Formula	Symmetry	Functional	Elastic stiffness coefficient c13 [GPa]	Elastic stiffness coefficient c33 [GPa]	Elastic stiffness coefficient c44 [GPa]	Voigt-Reuss-Hill Poisson ratio ν_VRH
rhombohedral Sc2Ni2BiSb	R3m, #160	GGA-PBEsol	65.59	190.6	68.27	0.245